| Crystal | Functional | Remark | log10(k_1/s⁻¹), forward step, T = 200 °C | log10(k_1/s⁻¹), forward step, T = 300 °C | log10(k_1/s⁻¹), forward step, T = 400 °C | log10 of the backward rate constant in site⁻¹ s⁻¹ at 300 °C and unit coverages |
|---|---|---|---|---|---|---|
| *CHCHCHCC → *CCHCHCC + *H over Mo(111) | harmonic transition-state theory on r²SCAN+rVV10//rev-vdW-DF2 | the same calculation in rev-vdW-DF2 missed its lab check on barriers | 7.2 | 8.3 | 9.1 | 6.9 |